Relaxed structures from a DFT study of these cases:
- a Si dangling bond (backed by two Si and one O) with added F near the interface of Hf0.5Zr0.5O2/SiO2 on Si(001)
- a Si dangling bond (backed by two Si and one O) near the interface of Hf0.5Zr0.5O2/SiO2 on Si(001)

They can include metastable forms and reference structures, such as a clean host or a free molecule. Learned potentials proposed many of the starting structures, and made any amorphous part.

A periodic cell (FH4Hf17O130Si122Zr16, charge -1), relaxed in r2SCAN:
290
Lattice="10.8885 0 0 0 10.8885 0 1.0861 -0.355 38.0228" pbc="T T T"
O 2.857 2.742 0.103
O 8.322 8.115 0.164
Si 4.036 3.866 0.285
Si 9.461 9.276 0.26
Si 1.602 1.74 0.409
Si 2.011 7.059 0.379
Si 4.114 9.389 0.4
Si 7.209 6.975 0.499
Si 7.513 1.808 0.567
Si 9.186 3.586 0.59
Si 0.246 8.153 1.53
Si 2.846 0.06 1.594
Si 8.482 0.028 1.706
Si 5.68 2.792 1.65
Si 3.035 5.474 1.721
Si 5.637 8.203 1.737
Si 0.11 2.779 1.836
Si 8.32 5.39 1.794
Si 4.273 1.393 2.971
Si 9.788 6.808 2.993
Si 1.543 9.539 2.972
Si 7.042 9.575 3.043
Si 1.572 4.161 3.069
Si 4.351 6.814 3.133
Si 9.793 1.304 3.174
Si 6.938 4.111 3.162
Si 5.637 0.038 4.371
Si 2.924 2.734 4.385
Si 8.363 2.711 4.446
Si 0.224 5.503 4.429
Si 2.918 8.204 4.389
Si 8.417 8.181 4.374
Si 5.655 5.475 4.541
Si 0.271 10.842 4.454
Si 1.596 1.367 5.808
Si 6.974 1.374 5.783
Si 4.254 4.087 5.797
Si 9.739 4.123 5.777
Si 1.577 6.844 5.785
Si 7.067 6.85 5.804
Si 9.753 9.518 5.799
Si 4.308 9.554 5.765
Si 8.34 0.008 7.117
Si 0.219 2.78 7.138
Si 5.643 2.75 7.143
Si 2.928 5.483 7.14
Si 5.67 8.195 7.145
Si 2.991 0.024 7.168
F 0.224 0.055 7.183
Si 8.391 5.464 7.171
Si 0.215 8.146 7.169
Si 4.336 1.39 8.533
Si 9.742 1.356 8.473
Si 1.569 4.145 8.503
Si 7.008 4.092 8.512
Si 4.301 6.821 8.505
Si 9.753 6.809 8.547
Si 1.566 9.551 8.507
Si 7.022 9.56 8.514
Si 2.955 2.789 9.843
Si 5.702 0.037 9.893
Si 11.058 -0.013 9.885
Si 8.36 2.708 9.854
Si 5.656 5.456 9.869
Si 11.105 5.457 9.91
Si 2.952 8.193 9.864
Si 8.38 8.196 9.888
Si 1.569 1.391 11.107
Si 9.683 4.091 11.209
Si 1.597 6.834 11.24
Si 6.999 6.831 11.232
Si 4.356 9.541 11.213
Si 7.037 1.378 11.306
Si 4.321 4.112 11.283
Si 9.71 9.547 11.308
Si 2.979 0.095 12.428
Si 11.066 2.673 12.458
Si 2.97 5.519 12.624
Si 8.349 5.476 12.59
Si 5.69 8.197 12.647
Si 11.118 8.18 12.608
Si 8.33 -0.023 12.726
Si 5.681 2.737 12.678
Si 1.535 4.052 13.742
Si 1.674 9.62 13.776
Si 4.289 1.319 13.96
Si 9.792 1.338 13.957
Si 7.021 4.136 14.045
Si 9.738 6.823 13.96
Si 4.262 6.929 14.063
Si 7.004 9.496 14.181
Si 2.631 2.521 15.088
Si 10.943 5.194 15.101
Si 0.566 0.199 15.194
Si 8.736 2.987 15.212
Si 3.285 8.78 15.245
Si 5.858 5.781 15.328
Si 5.098 10.407 15.273
Si 8.241 7.859 15.477
O 1.575 1.403 15.659
O 9.854 4.096 15.728
O 7.064 6.777 15.811
H 0.843 5.826 16.185
O 3.075 3.334 16.433
O 8.172 2.22 16.549
O 11.206 10.263 16.604
H 5.37 -0.056 16.679
O 5.11 5.42 16.739
O 2.496 8.653 16.721
O 8.913 8.126 16.971
Si 1.292 9.369 17.56
Si 7.859 2.748 18.04
Si 2.595 3.395 17.97
O 6.478 3.586 17.956
O 10.024 5.935 18.005
O 1.068 3.988 18.088
Si 5.303 4.679 18.146
Si 9.786 7.528 18.204
O 11.228 8.26 18.261
O 9.227 3.493 18.549
O 2.676 1.917 18.604
Si 10.506 4.518 18.644
O 3.82 4.231 18.666
O 1.978 10.265 18.729
O 7.453 1.532 19.003
O 5.916 5.622 19.32
Si 2.07 0.771 19.546
O 8.999 7.759 19.641
O 11.453 1.276 19.919
O 6.648 10.109 20.007
O 10.753 4.785 20.219
Si 7.525 0.576 20.284
O 9.118 0.266 20.471
Si 6.375 5.237 20.824
O 2.935 0.604 20.901
Si 10.383 1.043 21.078
O 7.831 4.601 21.095
Si 9.208 8.029 21.228
Hf 5.999 8.832 21.335
O 5.3 4.184 21.472
O 6.363 6.707 21.534
O 10.397 8.984 21.563
O 7.076 1.24 21.68
O 3.272 5.777 21.706
Zr 9.739 4.497 21.822
O 10.03 2.432 21.912
O 4.145 8.261 21.938
O 9.353 6.635 22.106
O 7.87 8.618 22.055
O 2.865 3.162 22.199
Si 3.905 4.382 22.231
O 1.551 7.69 22.196
O 11.027 0.302 22.375
Si 3.023 7.198 22.418
O 5.403 10.303 22.609
Hf 3.158 1.061 22.806
Zr 0.686 9.243 23.149
O 11.314 4.814 23.174
O 2.578 9.988 23.315
Zr 7.599 6.664 23.365
Hf 6.587 0.876 23.571
O 4.904 1.967 23.613
O 1.601 1.831 23.769
O 3.852 4.609 23.892
O 6.471 5.036 23.852
Hf 10.439 1.565 23.98
O 8.418 1.988 24.035
O 8.869 4.892 23.966
O 3.346 7.211 24.091
O 5.883 7.635 24.096
Hf 1.858 3.841 24.211
Zr 4.438 9.218 24.165
O 11.483 7.846 24.723
Zr 10.44 6.036 24.783
O 8.737 7.48 24.838
O 10.626 10.649 24.792
O 6.26 10.168 24.922
Hf 5.044 5.946 25.026
O 3.724 0.34 25.111
Zr 7.524 3.636 25.062
O 10.996 3.094 25.298
O 1.405 5.486 25.509
O 6.587 1.695 25.584
Zr 4.547 2.225 25.788
O 2.706 3.029 25.952
O 5.595 4.045 25.969
Hf 2.157 7.328 26.066
O 3.715 8.773 26.087
O 6.717 6.284 26.36
O 3.777 6.053 26.563
O 8.63 9.757 26.588
O 9.793 6.003 26.663
Zr 6.826 -0.242 26.81
Hf 8.308 7.593 26.842
Hf 10.533 10.45 26.841
O 1.464 0.795 26.912
O 1.271 9.13 26.93
O 8.005 3.757 26.967
Zr 3.028 10.48 26.97
O 9.937 1.48 27.109
Hf 0.927 2.733 27.203
O 4.724 0.882 27.403
O 6.517 8.799 27.621
Zr 6.5 4.931 27.942
O 1.894 6.878 28.104
O 9.958 7.928 28.112
O 7.295 1.141 28.243
O 10.396 3.932 28.262
O 2.243 3.763 28.388
Hf 8.885 2.515 28.462
O 4.905 3.648 28.475
Zr 3.355 5.473 28.558
O 8.023 6.183 28.607
Hf 9.955 5.867 28.831
O 5.213 6.402 28.918
O 10.607 10.342 28.932
O 2.772 9.711 28.956
Zr 11.71 8.519 29.061
Zr 5.614 1.884 29.271
O 0.905 1.87 29.421
O 7.295 3.474 29.47
Hf 5.774 8.331 29.46
O 5.419 10.472 29.719
O 3.729 1.5 29.95
O 11.076 6.928 30.2
Hf 2.347 2.955 30.279
O 9.254 1.886 30.351
O 2.912 5.087 30.449
O 7.379 8.195 30.453
Hf 3.617 10.364 30.597
Zr 10.883 0.493 30.671
O 9.54 4.688 30.796
O 4.414 8.471 30.965
O 0.894 9.365 30.98
O 5.827 2.531 31.32
Zr 7.911 3.26 31.493
O 1.97 0.866 31.674
O 1.033 3.685 31.713
Si 10.565 4.512 32.025
Si 7.707 8.412 32.021
O 7.071 4.972 32.147
O 3.478 3.356 32.157
Hf 11.161 7.867 32.237
O 2.391 7.216 32.332
O 9.169 7.855 32.281
O 9.872 0.124 32.386
O 7.462 9.965 32.373
Si 4.824 2.603 32.605
Zr 2.506 5.178 32.562
O 7.776 1.709 32.709
O 11.215 5.816 32.708
O 3.21 9.841 32.766
O 6.498 7.615 32.853
Si 8.39 0.255 33.016
O 4.278 1.109 32.968
O 4.729 5.958 33.039
Hf 4.053 7.958 33.04
Si 2.757 0.482 33.07
O 9.744 3.601 33.128
Si 6.376 5.961 33.188
O 5.435 3.334 33.926
O 11.191 8.731 34.012
O 1.929 0.786 34.384
O 2.43 5.225 34.514
O 8.226 0.07 34.631
O 7.187 5.845 34.593
Si 9.974 3.445 34.797
O 3.403 7.639 34.89
O 11.502 2.887 35.118
O 8.774 2.515 35.307
O 9.635 4.922 35.342
O 9.254 7.476 35.309
O 3.476 2.564 35.383
Si 1.952 1.965 35.516
Si 5.103 2.821 35.463
Si 2.437 6.482 35.542
Si 10.745 8.158 35.451
Si 7.793 1.256 35.647
O 6.183 1.587 35.597
Si 8.487 6.07 35.562
O 11.815 6.998 35.809
O 5.438 3.834 36.691
O 10.801 9.248 36.675
O 1.867 1.28 36.975
O 2.875 5.907 36.989
O 8.152 0.804 37.138
O 7.873 5.999 37.057
H 5.853 9.588 37.203
H 10.734 3.649 37.271
O 4.11 7.904 37.939

A periodic cell (FH4Hf17O130Si122Zr16, charge +1), relaxed in r2SCAN:
290
Lattice="10.8885 0 0 0 10.8885 0 1.0861 -0.355 38.0228" pbc="T T T"
O 2.834 2.767 0.147
O 8.301 8.162 0.2
Si 9.451 9.311 0.233
Si 4.016 3.891 0.261
Si 1.57 1.767 0.391
Si 1.999 7.078 0.358
Si 4.098 9.422 0.395
Si 7.5 1.837 0.547
Si 7.193 7.007 0.472
Si 9.174 3.619 0.582
Si 0.236 8.192 1.51
Si 2.802 0.084 1.576
Si 5.659 2.82 1.627
Si 8.478 0.06 1.693
Si 3.024 5.497 1.709
Si 5.625 8.227 1.724
Si 0.089 2.804 1.837
Si 8.304 5.428 1.775
Si 4.235 1.414 2.929
Si 9.779 6.85 2.964
Si 1.526 9.561 2.978
Si 7.027 9.61 3.022
Si 6.914 4.148 3.127
Si 1.551 4.194 3.054
Si 4.337 6.839 3.116
Si 9.775 1.332 3.175
Si 5.575 0.052 4.319
Si 8.333 2.75 4.404
Si 2.915 2.767 4.362
Si 0.214 5.557 4.401
Si 2.906 8.222 4.378
Si 8.403 8.21 4.354
Si 0.251 -0.018 4.469
Si 5.641 5.503 4.521
Si 6.892 1.42 5.685
Si 9.715 4.173 5.712
Si 1.598 1.388 5.78
Si 4.234 4.119 5.784
Si 1.558 6.888 5.782
Si 7.058 6.877 5.788
Si 9.735 9.549 5.787
Si 4.282 9.574 5.756
Si 8.24 0.04 6.989
Si 0.226 2.836 7.054
Si 5.614 2.767 7.121
Si 2.906 5.503 7.133
Si 8.394 5.494 7.15
Si 5.675 8.224 7.137
Si 2.959 0.047 7.172
Si 11.085 8.195 7.18
Si 9.419 1.675 8.167
Si 4.338 1.393 8.528
Si 1.574 4.135 8.506
Si 6.981 4.131 8.474
Si 4.343 6.795 8.491
Si 9.761 6.816 8.547
Si 1.698 9.436 8.515
Si 7.049 9.579 8.513
F 10.309 0.455 9.061
Si 2.986 2.791 9.843
Si 5.71 0.034 9.882
Si 8.298 2.784 9.878
Si 5.672 5.457 9.889
Si 11.119 5.455 9.902
Si 3.041 8.118 9.906
Si 8.405 8.191 9.89
Si 0.517 10.55 10.172
Si 1.661 1.399 11.172
Si 9.719 4.087 11.214
Si 7.031 6.82 11.249
Si 4.404 9.53 11.232
Si 7.058 1.339 11.306
Si 4.358 4.091 11.302
Si 1.628 6.787 11.256
Si 9.751 9.422 11.405
Si 3.046 0.066 12.488
Si 11.07 2.637 12.471
Si 8.375 5.45 12.612
Si 3.004 5.487 12.645
Si 8.374 -0.051 12.735
Si 5.723 2.712 12.698
Si 11.174 8.084 12.691
Si 5.721 8.173 12.667
Si 1.56 4.013 13.742
Si 1.717 9.581 13.802
Si 4.349 1.299 14.014
Si 9.816 1.302 13.979
Si 9.768 6.753 14.016
Si 7.051 4.111 14.075
Si 4.287 6.911 14.079
Si 7.043 9.463 14.193
Si 2.659 2.499 15.11
Si 10.982 5.132 15.144
Si 0.594 0.155 15.212
Si 8.755 2.937 15.249
Si 3.325 8.758 15.287
Si 5.154 10.379 15.315
Si 5.869 5.758 15.355
Si 8.274 7.829 15.508
O 1.608 1.362 15.633
O 9.899 4.022 15.735
O 7.08 6.759 15.801
H 0.909 5.763 16.202
O 3.062 3.333 16.436
O 8.187 2.162 16.564
O 11.233 10.219 16.603
H 5.454 -0.091 16.713
O 5.096 5.424 16.744
O 2.524 8.631 16.737
O 8.941 8.111 16.977
Si 1.314 9.34 17.593
O 6.495 3.592 17.866
Si 2.595 3.375 17.993
O 10.034 5.907 17.974
Si 7.856 2.731 18.053
O 1.071 3.97 18.093
Si 5.315 4.662 18.153
Si 9.804 7.495 18.227
O 11.252 8.219 18.258
O 9.229 3.475 18.532
O 2.679 1.885 18.583
O 3.835 4.202 18.662
Si 10.507 4.501 18.665
O 1.993 10.25 18.737
O 7.396 1.55 19.023
O 5.941 5.591 19.314
Si 2.081 0.759 19.567
O 9.008 7.731 19.638
O 0.576 1.265 19.919
O 6.643 10.102 20.002
O 10.746 4.789 20.223
Si 7.518 0.567 20.292
O 9.12 0.281 20.419
Si 6.384 5.232 20.837
O 2.953 0.599 20.907
Si 10.376 1.04 21.072
O 7.837 4.589 21.087
Si 9.213 8.024 21.232
Hf 5.995 8.837 21.354
O 5.301 4.182 21.47
O 6.371 6.709 21.522
O 10.41 8.981 21.528
O 7.094 1.22 21.694
O 3.274 5.772 21.702
Zr 9.735 4.493 21.846
O 10.027 2.433 21.895
O 4.14 8.258 21.92
O 7.878 8.623 22.05
O 9.353 6.633 22.106
O 2.872 3.155 22.198
Si 3.907 4.379 22.236
O 1.548 7.685 22.188
O 10.998 0.294 22.372
Si 3.022 7.195 22.412
O 5.389 10.313 22.615
Hf 3.167 1.06 22.825
Zr 0.682 9.237 23.141
O 11.316 4.815 23.172
O 2.569 9.985 23.31
Zr 7.6 6.674 23.372
Hf 6.587 0.875 23.588
O 4.911 1.977 23.621
O 1.594 1.828 23.76
O 6.471 5.045 23.848
O 3.85 4.61 23.893
Hf 10.434 1.561 23.982
O 8.416 1.995 24.034
O 8.87 4.893 23.96
O 3.346 7.214 24.085
O 5.88 7.645 24.079
Hf 1.856 3.839 24.212
Zr 4.428 9.221 24.169
O 11.481 7.844 24.716
Zr 10.44 6.035 24.788
O 8.739 7.484 24.839
O 10.624 10.647 24.791
O 6.25 10.168 24.929
Hf 5.041 5.953 25.021
O 3.715 0.348 25.099
Zr 7.521 3.639 25.062
O 10.993 3.096 25.294
O 1.404 5.485 25.509
O 6.588 1.697 25.592
Zr 4.546 2.235 25.794
O 2.701 3.029 25.951
O 5.593 4.052 25.964
Hf 2.152 7.331 26.064
O 3.709 8.778 26.085
O 6.712 6.29 26.354
O 3.775 6.058 26.562
O 8.622 9.761 26.588
O 9.788 6.003 26.665
Zr 6.819 -0.242 26.817
Hf 8.302 7.599 26.843
Hf 10.524 10.454 26.838
O 1.454 0.8 26.914
O 1.263 9.133 26.925
O 7.998 3.761 26.968
Zr 3.018 10.487 26.963
O 9.928 1.484 27.106
Hf 0.917 2.738 27.2
O 4.714 0.883 27.401
O 6.515 8.795 27.623
Zr 6.492 4.937 27.937
O 1.882 6.877 28.101
O 9.953 7.931 28.109
O 7.286 1.141 28.249
O 10.388 3.933 28.266
O 2.235 3.764 28.39
Hf 8.875 2.518 28.457
O 4.896 3.646 28.465
Zr 3.346 5.475 28.551
O 8.016 6.187 28.606
Hf 9.948 5.87 28.826
O 5.204 6.402 28.921
O 2.764 9.71 28.946
O 10.598 10.345 28.932
Zr 11.704 8.524 29.052
Zr 5.604 1.886 29.264
O 0.894 1.873 29.427
O 7.283 3.477 29.47
Hf 5.769 8.33 29.458
O 5.403 10.466 29.712
O 3.721 1.502 29.958
O 11.064 6.938 30.205
Hf 2.337 2.956 30.278
O 9.239 1.89 30.355
O 2.901 5.094 30.45
O 7.375 8.205 30.456
Hf 3.601 10.362 30.586
Zr 10.871 0.498 30.666
O 9.528 4.692 30.801
O 4.405 8.471 30.97
O 0.898 9.373 30.975
O 5.823 2.527 31.323
Zr 7.902 3.263 31.482
O 1.962 0.875 31.68
O 1.026 3.694 31.718
Si 10.558 4.521 32.023
Si 7.698 8.427 32.021
O 3.471 3.365 32.16
O 7.064 4.975 32.151
Hf 11.15 7.873 32.214
O 2.382 7.225 32.337
O 9.159 7.872 32.298
O 9.866 0.128 32.391
O 7.447 9.978 32.383
Zr 2.496 5.188 32.546
Si 4.815 2.609 32.599
O 7.775 1.728 32.733
O 11.205 5.825 32.711
O 3.209 9.851 32.773
O 6.489 7.624 32.854
Si 8.384 0.266 33.013
O 4.268 1.126 33.001
O 4.719 5.965 33.044
Hf 4.049 7.969 33.026
Si 2.751 0.489 33.069
O 9.74 3.614 33.137
Si 6.366 5.971 33.178
O 5.426 3.345 33.925
O 11.201 8.735 34.006
O 1.922 0.796 34.39
O 2.412 5.231 34.517
O 8.224 0.081 34.638
O 7.181 5.858 34.591
Si 9.966 3.462 34.79
O 3.402 7.651 34.899
O 11.491 2.906 35.138
O 8.777 2.533 35.337
O 9.254 7.493 35.328
O 3.468 2.572 35.417
Si 5.094 2.832 35.447
O 9.63 4.933 35.362
Si 10.749 8.169 35.433
Si 1.939 1.982 35.502
Si 8.482 6.084 35.542
Si 2.43 6.495 35.523
Si 7.79 1.272 35.634
O 6.179 1.61 35.622
O 11.816 7.023 35.846
O 5.417 3.851 36.688
O 10.789 9.272 36.666
O 1.839 1.306 36.979
O 2.868 5.919 36.989
O 7.863 6.026 37.05
O 8.143 0.816 37.141
H 5.838 9.638 37.211
H 10.761 3.689 37.283
O 4.107 7.924 37.957

A periodic cell (FH4Hf17O130Si122Zr16, net moment 1 μB), relaxed in r2SCAN:
290
Lattice="10.8885 0 0 0 10.8885 0 1.0861 -0.355 38.0228" pbc="T T T"
O 2.87 2.729 0.128
O 8.33 8.109 0.189
Si 4.047 3.857 0.27
Si 9.475 9.264 0.25
Si 1.606 1.733 0.4
Si 2.027 7.048 0.358
Si 4.125 9.384 0.4
Si 7.53 1.8 0.546
Si 7.219 6.964 0.491
Si 9.203 3.583 0.585
Si 0.258 8.132 1.529
Si 2.845 0.05 1.597
Si 5.702 2.786 1.639
Si 8.497 0.021 1.698
Si 3.048 5.466 1.708
Si 5.65 8.192 1.741
Si 0.117 2.768 1.843
Si 8.329 5.379 1.801
Si 4.302 1.377 2.942
Si 1.573 4.173 3.049
Si 9.807 6.787 2.998
Si 1.547 9.518 2.968
Si 7.056 9.572 3.035
Si 4.36 6.797 3.122
Si 9.787 1.301 3.176
Si 6.947 4.099 3.161
Si 2.961 2.751 4.329
Si 5.647 0.027 4.374
Si 2.929 8.19 4.38
Si 8.426 8.166 4.377
Si 8.385 2.719 4.466
Si 0.218 5.467 4.463
Si 5.661 5.462 4.543
Si 0.263 10.822 4.451
Si 1.641 1.358 5.67
Si 6.983 1.373 5.772
Si 9.809 4.034 5.833
Si 4.252 4.084 5.805
Si 7.088 6.821 5.81
Si 1.573 6.857 5.771
Si 4.32 9.527 5.751
Si 9.748 9.512 5.8
Si 2.971 0.014 7.128
Si 8.338 -0.005 7.117
Si 5.644 2.736 7.149
Si 2.926 5.509 7.137
Si 8.431 5.427 7.177
Si 0.214 8.165 7.174
Si 5.687 8.181 7.152
Si 0.358 2.601 7.275
F 1.423 1.527 8.302
Si 4.314 1.395 8.53
Si 9.627 1.364 8.506
Si 6.992 4.105 8.508
Si 1.573 4.218 8.524
Si 4.303 6.828 8.504
Si 9.736 6.83 8.548
Si 1.57 9.542 8.502
Si 7.022 9.552 8.518
Si 5.691 0.045 9.885
Si 11.028 -0.011 9.865
Si 8.307 2.724 9.89
Si 2.958 2.825 9.876
Si 5.645 5.462 9.888
Si 11.093 5.495 9.923
Si 2.944 8.195 9.871
Si 8.366 8.195 9.906
Si 1.559 1.396 11.111
Si 9.684 4.096 11.209
Si 6.987 6.831 11.242
Si 4.345 9.556 11.211
Si 7.009 1.371 11.329
Si 4.328 4.118 11.311
Si 1.585 6.852 11.258
Si 9.704 9.543 11.305
Si 2.963 0.103 12.445
Si 11.057 2.672 12.474
Si 2.968 5.532 12.637
Si 8.34 5.472 12.602
Si 11.108 8.191 12.631
Si 8.325 -0.027 12.731
Si 5.676 2.744 12.711
Si 5.675 8.201 12.654
Si 1.529 4.061 13.742
Si 1.669 9.624 13.792
Si 4.278 1.322 13.976
Si 9.78 1.337 13.963
Si 9.731 6.821 13.967
Si 7.02 4.137 14.068
Si 4.251 6.939 14.074
Si 6.994 9.498 14.185
Si 2.619 2.534 15.101
Si 10.943 5.197 15.115
Si 0.557 0.203 15.21
Si 8.734 2.983 15.234
Si 5.847 5.785 15.345
Si 3.278 8.786 15.266
Si 5.094 10.414 15.29
Si 8.236 7.86 15.489
O 1.554 1.42 15.655
O 9.859 4.09 15.727
O 7.055 6.782 15.809
H 0.847 5.833 16.19
O 3.064 3.348 16.437
O 8.175 2.21 16.562
O 11.204 10.264 16.61
H 5.38 -0.049 16.69
O 5.091 5.434 16.747
O 2.488 8.653 16.73
O 8.912 8.129 16.971
Si 1.286 9.371 17.578
O 6.475 3.598 17.921
Si 2.587 3.399 17.982
O 10.019 5.936 17.995
Si 7.851 2.754 18.051
O 1.061 3.993 18.088
Si 5.299 4.683 18.154
Si 9.779 7.526 18.214
O 11.22 8.26 18.265
O 9.221 3.499 18.547
O 2.671 1.916 18.596
O 3.817 4.231 18.67
Si 10.5 4.524 18.654
O 1.977 10.27 18.733
O 7.424 1.55 19.015
O 5.921 5.619 19.32
Si 2.071 0.776 19.555
O 8.987 7.757 19.64
O 11.455 1.283 19.921
O 6.644 10.113 20.004
O 10.749 4.797 20.222
Si 7.52 0.578 20.287
O 9.116 0.278 20.446
Si 6.378 5.241 20.83
O 2.941 0.609 20.902
Si 10.376 1.047 21.075
O 7.833 4.601 21.089
Si 9.205 8.033 21.229
Hf 5.997 8.84 21.341
O 5.3 4.187 21.471
O 6.366 6.713 21.532
O 10.401 8.985 21.544
O 7.083 1.236 21.688
O 3.272 5.777 21.703
Zr 9.735 4.5 21.831
O 10.025 2.437 21.907
O 4.144 8.262 21.934
O 9.35 6.64 22.105
O 7.87 8.628 22.056
O 2.868 3.161 22.198
Si 3.906 4.384 22.232
O 1.549 7.691 22.19
O 11.011 0.301 22.371
Si 3.022 7.199 22.414
O 5.393 10.312 22.61
Hf 3.163 1.062 22.812
Zr 0.683 9.243 23.142
O 11.315 4.817 23.172
O 2.572 9.99 23.311
Zr 7.598 6.671 23.369
Hf 6.587 0.877 23.578
O 4.907 1.974 23.619
O 1.598 1.83 23.763
O 6.471 5.04 23.849
O 3.851 4.613 23.891
Hf 10.437 1.565 23.979
O 8.417 1.993 24.035
O 8.869 4.894 23.963
O 3.344 7.213 24.088
O 5.881 7.639 24.093
Hf 1.858 3.84 24.207
Zr 4.433 9.219 24.164
O 11.483 7.846 24.718
Zr 10.442 6.036 24.783
O 8.74 7.483 24.84
O 10.626 10.648 24.79
O 6.258 10.166 24.922
Hf 5.043 5.949 25.022
O 3.722 0.342 25.106
Zr 7.524 3.638 25.06
O 10.996 3.096 25.295
O 1.405 5.485 25.507
O 6.588 1.694 25.588
Zr 4.548 2.228 25.791
O 2.705 3.028 25.948
O 5.596 4.047 25.965
Hf 2.155 7.329 26.061
O 3.714 8.774 26.085
O 6.718 6.282 26.357
O 3.777 6.054 26.562
O 8.629 9.757 26.588
O 9.793 6 26.663
Zr 6.824 -0.246 26.81
Hf 8.308 7.593 26.842
Hf 10.532 10.45 26.836
O 1.463 0.795 26.911
O 1.269 9.129 26.927
O 8.004 3.754 26.967
Zr 3.027 10.48 26.965
O 9.937 1.48 27.106
Hf 0.925 2.733 27.196
O 4.723 0.877 27.402
O 6.52 8.792 27.62
Zr 6.499 4.929 27.937
O 1.889 6.874 28.101
O 9.958 7.925 28.111
O 7.295 1.136 28.244
O 10.396 3.928 28.263
O 2.243 3.76 28.386
Hf 8.883 2.513 28.457
O 4.904 3.639 28.468
Zr 3.351 5.472 28.549
O 8.023 6.179 28.607
Hf 9.955 5.864 28.826
O 5.211 6.396 28.917
O 2.772 9.704 28.95
O 10.607 10.34 28.93
Zr 11.71 8.517 29.054
Zr 5.614 1.879 29.264
O 0.906 1.867 29.424
O 7.293 3.47 29.469
Hf 5.777 8.323 29.456
O 5.416 10.46 29.713
O 3.731 1.493 29.953
O 11.074 6.928 30.202
Hf 2.35 2.949 30.274
O 9.252 1.882 30.351
O 2.915 5.084 30.446
O 7.381 8.188 30.454
Hf 3.615 10.355 30.589
Zr 10.883 0.49 30.665
O 9.54 4.681 30.8
O 4.416 8.463 30.966
O 0.902 9.362 30.976
O 5.833 2.52 31.32
Zr 7.913 3.253 31.485
O 1.973 0.862 31.677
O 1.038 3.683 31.711
Si 10.569 4.508 32.023
Si 7.708 8.411 32.019
O 3.483 3.353 32.156
O 7.078 4.965 32.153
Hf 11.161 7.862 32.222
O 2.393 7.213 32.331
O 9.17 7.858 32.29
O 9.876 0.117 32.384
O 7.46 9.965 32.37
Zr 2.508 5.175 32.547
Si 4.826 2.597 32.599
O 7.784 1.711 32.72
O 11.217 5.813 32.708
O 3.217 9.837 32.768
O 6.502 7.612 32.856
Si 8.394 0.251 33.008
O 4.28 1.11 32.984
O 4.733 5.954 33.04
Hf 4.059 7.955 33.029
Si 2.762 0.476 33.068
O 9.756 3.595 33.132
Si 6.38 5.958 33.185
O 5.438 3.329 33.923
O 11.204 8.717 34.011
O 1.935 0.779 34.388
O 2.431 5.212 34.509
O 8.234 0.061 34.628
O 7.19 5.843 34.596
Si 9.982 3.439 34.792
O 3.409 7.633 34.89
O 11.507 2.883 35.133
O 8.788 2.509 35.321
O 9.263 7.469 35.325
O 3.483 2.556 35.402
O 9.641 4.912 35.352
Si 10.758 8.143 35.442
Si 1.957 1.96 35.51
Si 5.11 2.812 35.451
Si 2.445 6.472 35.525
Si 7.803 1.249 35.634
O 6.192 1.584 35.604
Si 8.493 6.061 35.554
O 11.825 6.988 35.825
O 5.443 3.824 36.688
O 10.812 9.235 36.676
O 1.87 1.277 36.979
O 2.889 5.897 36.979
O 8.159 0.792 37.132
O 7.883 5.989 37.059
H 5.869 9.595 37.214
H 10.773 3.669 37.284
O 4.127 7.898 37.944
